Calculated properties

At the DFT-r2SCAN level, EuCuOSe [P4/nmm] shows a volume of 17.6 Å³ per atom. According to DFT-r2SCAN, BaNiIn₂ [Cmcm] has a volume of 25.9 Å³ per atom.